EAM (force field) predicts that Ni$_{2}$Pt$_{5}$CoFe$_{2}$ (P4mm) has a bulk elastic modulus of 216 GPa.
PBEsol gives Sn$_{3}$GeO$_{8}$ (R$\bar{3}$) a bulk elastic modulus of 220 GPa.
vdW-DF-C09 predicts that Bi$_{2}$NiRu (P$\bar{3}$m1) has a bulk elastic modulus of 114 GPa.
MACE-MPA-0 (machine-learned potential) predicts that Ca2LaRuO6 (R-3) (on the lattice of Ba2LaRuO6) has a bulk elastic modulus of 56 GPa.
MACE-MPA-0 (machine-learned potential) predicts that Sn$_{2}$Cd$_{2}$SeTe$_{3}$ (P4/mmm) has a bulk elastic modulus of 40 GPa.
Stillinger-Weber (force field) gives Cd$_{5}$SeTe$_{4}$ (R3m) a bulk elastic modulus of 45 GPa.
PET-MAD-S 1.6 (machine-learned potential) predicts that Hf$_{4}$CN$_{3}$ (Pm$\bar{3}$m) has a bulk elastic modulus of 247 GPa.
PET-OMat-S (machine-learned potential) predicts that BiPbMg$_{2}$Br$_{3}$ (P4/mmm) has a bulk elastic modulus of 31 GPa.